compound; space group; case; functional; result; experiment
Heusler Ru2TiSi; -; -; PBE; "mass density 8.56 g/cc; decomposition energy ΔEd (compound minus competing phases) -179 meV atom⁻¹; energy of cohesion 6.71 eV per atom; total DOS at the Fermi energy 0.02 per eV per atom"; -
CoMn(BO3)2; R-3; -; r2SCAN+U; formation energy from the elements -2.2 eV per atom; -
NaSr2LaSe4; Cmmm; -; r2SCAN; magnetic moment 0.0 μ_B/atom; -
Pd2CuZn; P4/mmm; ISPIN = 1; r2SCAN; calculated E_gap 0.0 eV; -
ThMgIn; P-62m; -; r2SCAN; magnetic moment 0.0 μ_B/atom; -
ordered Cs0.25K0.75Sn; Cmcm; -; r2SCAN; volume 53 Å^3/atom; -
ordered Hf0.5Zr0.5O; P-6; -; r2SCAN; "mass density 9.92 g/cc; decomposition energy ΔEd (compound minus competing phases) 48 meV atom⁻¹; energy of cohesion 7.27 eV per atom"; -
lithium hexafluorosilicate; P21212; -; r2SCAN; clamped-ion permittivity ε∞ computed with the r2SCAN functional 1.91; -
tetragonal CsAuCl3 perovskite; -; -; evGW0; calculated E_gap 1.2 eV; -
MgFeBeH6; R3; -; r2SCAN; volume 7 Å^3/atom; -
manganese orthoborate; R-3; -; r2SCAN+U; "mass density 4.13 g/cc; decomposition energy ΔEd (compound minus competing phases) 11 meV atom⁻¹"; Mn3(BO3)2 (jimboite, Pnnm): density = 4.09 g/cm³ (calculated from X-ray cell)
Li4YbAs2; R-3m; -; r2SCAN+rVV10; formation energy from the elements -1.0 eV per atom; -